Computed values

Q: What does HSE12s give for the (11-20) surface of Li2BaSrBi2 in P-3m1 (4.9 Å film)?
A: The E$_{vac}$ − E$_{VBM}$ is 3.31 eV.

Q: What does PBEsol give for a (010) slab of CaLaCuTe$_3$ in P2$_1$/m (6.4 Å film)?
A: The E$_{vac}$ − E$_{VBM}$ is 4.24 eV.

Task: estimate the WC result for a sheet of Ge$_4$SSe$_2$Te.
Answer: E$_{vac}$ − E$_{VBM}$ 4.32 eV

Task: estimate the HSE06 result for the neutral Se vacancy (VSe) (next to 2 Ge and 1 Sn) in a sheet of Ge$_6$SnSe$_8$ (30-atom cell).
Answer: E$_{vac}$ − E$_{VBM}$ 5.62 eV

Task: estimate the HSEsol result for a (110) slab of SnGe$_2$Se$_2$Te in Cmc2$_1$ (11.4 Å film).
Answer: E$_{vac}$ − E$_{VBM}$ 4.76 eV

Task: estimate the LDA result for a sheet of TeSe$_2$ in C2/m (1 layer).
Answer: E$_{vac}$ − E$_{VBM}$ 5.52 eV

Q: What does r²SCAN give for a (100) slab of NaAuI$_3$ in C2/m (11.0 Å film)?
A: The E$_{vac}$ − E$_{VBM}$ is 5.95 eV.

Q: What does LDA give for a (11$\bar{2}$0) slab of CsRbCd$_2$P$_2$ in P$\bar{3}$m1 (11.0 Å film)?
A: The E$_{vac}$ − E$_{VBM}$ is 3.67 eV.

Task: estimate the PBEsol result for a (110) slab of ZrPbO$_4$ in I4$_1$/a (7.4 Å film).
Answer: E$_{vac}$ − E$_{VBM}$ 6.27 eV

Task: estimate the r²SCAN result for a Bi-on-Te substitution (BiTe) in a sheet of Te$_2$SeO$_7$ (1 in 8).
Answer: E$_{vac}$ − E$_{VBM}$ 8.42 eV

Task: estimate the LDA result for a (100) slab of CsNaTe in P4/nmm (5.2 Å film).
Answer: E$_{vac}$ − E$_{VBM}$ 3.21 eV

Q: What does HSE06 give for a (100) slab of YInSe$_3$ in P2$_1$/m (20.9 Å film)?
A: The E$_{vac}$ − E$_{VBM}$ is 6.17 eV.